{"formula": "amorphous multicomponent oxide with In, Ga and Zn cations in a mole ratio of 4:1:1", "case": "O atom (bonded to 2 In, 1 Ga and 1 Zn at 1.92 to 2.25 Å), defect-free, quenched sample 7", "xc": "LAK on r²SCAN geometries", "remark": "such values missed their lab check; a learned potential made the glass", "quadrupole coupling C_Q of ¹⁷O [MHz]": -2.28}
{"formula": "a-InGaZnO₄ model prepared by cooling at 270 K/ps", "case": "O atom (bonded to 1 In, 2 Ga and 1 Zn; 3.05 Å from the defect) at an O vacancy with one H 2.7 Å away (charge -1; as H on metal; the missing O was bonded to 1 In, 1 Ga and 1 Zn; the metals nearest to the vacant site are In at 1.3 Å, Ga at 1.6 Å, Zn at 2.7 Å, In at 3.1 Å and Ga at 3.4 Å)", "xc": "HSE06 on r²SCAN geometries", "remark": "such values missed their lab check; a learned potential made the glass; metals trap two of the electrons, and in HSE06 such forms are almost never as stable as charge +1; the sign means little, as η is near 1", "quadrupole coupling C_Q of ¹⁷O [MHz]": -2.60}
{"formula": "non-crystalline Ga-Zn oxide of metal composition Ga:Zn = 2:1", "case": "O atom (bonded to 2 Ga and 1 Zn at 1.83 to 1.97 Å) (the lower in coupling of 2 such), defect-free, quenched sample 4", "xc": "LAK on r²SCAN geometries", "remark": "such values missed their lab check; a learned potential made the glass", "quadrupole coupling C_Q of ¹⁷O [MHz]": 4.34}
{"formula": "amorphous multicomponent oxide with In, Ga and Zn cations in a mole ratio of 2:1:3", "case": "O atom (bonded to 2 In and 1 Zn; 3.36 Å from the defect) at an O vacancy (charge 0; the missing O was bonded to 2 In and 2 Zn; nearest metals In at 1.6 Å, Zn at 1.8 Å, In at 2.3 Å, Zn at 2.5 Å and Zn at 3.4 Å)", "xc": "HSE06 on r²SCAN geometries", "remark": "such values missed their lab check; a learned potential made the glass", "quadrupole coupling C_Q of ¹⁷O [MHz]": 5.09}
{"formula": "non-crystalline In-Zn oxide of metal composition In:Zn = 1:2", "case": "O atom (bonded to 1 In and 4 Zn; 3.07 Å from the defect) at an O vacancy holding one H (charge +1; as H on metal; the missing O was bonded to 2 In and 2 Zn; nearest metals Zn at 1.9 Å, In at 2.1 Å, In at 2.2 Å, Zn at 2.7 Å and Zn at 3.4 Å)", "xc": "r2SCAN meta-GGA", "remark": "such values missed their lab check; a learned potential made the glass; includes a lasting rearrangement of the glass; the sign means little, as η is near 1", "quadrupole coupling C_Q of ¹⁷O [MHz]": -1.36, "field-gradient asymmetry η": 0.90}
{"formula": "amorphous multicomponent oxide with In, Ga and Zn cations in a mole ratio of 5:1:6", "case": "O atom (bonded to 3 In and 1 Zn at 1.90 to 2.40 Å), defect-free, quenched sample 7", "xc": "r²SCAN with semicore states", "remark": "such values missed their lab check; a learned potential made the glass", "quadrupole coupling C_Q of ¹⁷O [MHz]": 3.04}
{"formula": "amorphous In-Ga-Zn oxide (In:Ga:Zn = 10:1:1)", "case": "O atom (bonded to 2 In and 1 Ga; to 3 In and 1 Ga without the defect; 2.56 Å from the defect) at an O vacancy holding one H (charge +1; as H on metal; the missing O was bonded to 4 In; nearest metals In at 2.0 Å, In at 2.5 Å, In at 2.6 Å, In at 3.4 Å and In at 4.2 Å)", "xc": "LAK on r²SCAN geometries", "remark": "such values missed their lab check; a learned potential made the glass", "quadrupole coupling C_Q of ¹⁷O [MHz]": 2.91}
{"formula": "amorphous multicomponent oxide with In, Ga and Zn cations in a mole ratio of 3:1:1", "case": "O atom (bonded to 2 In and 1 Ga; 3.18 Å from the defect) at an O vacancy (charge +2; the missing O was bonded to 4 In; nearest metals In at 2.2 Å, In at 2.6 Å, In at 2.7 Å, In at 3.1 Å and In at 3.6 Å)", "xc": "HSE06 on r²SCAN geometries", "remark": "such values missed their lab check; a learned potential made the glass", "quadrupole coupling C_Q of ¹⁷O [MHz]": 5.47}